First-principles data

CdPb<sub>3</sub>Te<sub>4</sub> in Cmmm by DFT-LDA → energy of formation -0.33 eV per atom
CrNiP<sub>2</sub>Sr(100) surface in I-4m2, 7.6 Å slab by DFT (PBEsol) (remark: doubtful) → surface energy 1.58 J/m²